tetragonal Pt2SrSb2 [P4/nmm, tetragonal] by MS-PBEl → mean density of states in a window of roughly ±0.4 eV centred on E_F 0.479 states/eV per atom
tetragonal CdNb2Zr [P42/mmc, tetragonal] by r2SCAN → mean density of states in a window of roughly ±0.4 eV centred on E_F 1.113 states/eV per atom
TaTiSi4 [P2/c], 2 + 2 superlattice by LDA → mean density of states in a window of roughly ±0.4 eV centred on E_F 0.291 states/eV per atom
tetragonal TaSbRh6 [P4/mmm, tetragonal], 1 + 1 superlattice by AM05 → mean density of states in a window of roughly ±0.4 eV centred on E_F 0.700 states/eV per atom
orthorhombic Au2Cu2Cd2Pd [Pmm2, orthorhombic], 1 + 1 superlattice by WC → mean density of states in a window of roughly ±0.4 eV centred on E_F 0.317 states/eV per atom
cubic Ru3V [Pm-3m, cubic] by SOGGA → mean density of states in a window of roughly ±0.4 eV centred on E_F 1.118 states/eV per atom
tetragonal AlMn3Cr2 [P4/mmm, tetragonal] by SOGGA → mean density of states in a window of roughly ±0.4 eV centred on E_F 0.871 states/eV per atom
trigonal VTe2 [P-3m1, trigonal] by LDA → mean density of states in a window of roughly ±0.4 eV centred on E_F 0.761 states/eV per atom, largest on-site spin moment 0.000 μ_B, spin polarization near the Fermi level 38.42 %
rhombohedral ZnTi2N [R-3m, rhombohedral] by r2SCAN → mean density of states in a window of roughly ±0.4 eV centred on E_F 0.547 states/eV per atom
RuSiTe4 [Pca21], 2 + 2 superlattice by PBEsol → mean density of states in a window of roughly ±0.4 eV centred on E_F 0.415 states/eV per atom
tetragonal CuZr4P [P4/mcc, tetragonal] by PBEsol → mean density of states in a window of roughly ±0.4 eV centred on E_F 0.904 states/eV per atom
NbIr3 [Pm-3m] by LDA → mean density of states in a window of roughly ±0.4 eV centred on E_F 0.427 states/eV per atom
tetragonal ordered BaMg2Zn0.5Cd0.5Au [P4mm, tetragonal], 1 + 1 superlattice by HSE06 → mean density of states in a window of roughly ±0.4 eV centred on E_F 0.569 states/eV per atom
monoclinic ordered Hf0.25Zr0.25Ti0.5Te2 [P21/m, monoclinic], 2 + 2 superlattice by HSE06+D3(BJ) → mean density of states in a window of roughly ±0.4 eV centred on E_F 0.251 states/eV per atom
Hf4Au2AlIn [P4/mmm], 1 + 1 superlattice by LDA → mean density of states in a window of roughly ±0.4 eV centred on E_F 0.825 states/eV per atom
hexagonal Ru2BC [P-6m2, hexagonal], 4 + 4 superlattice by MS-PBEl → mean density of states in a window of roughly ±0.4 eV centred on E_F 0.375 states/eV per atom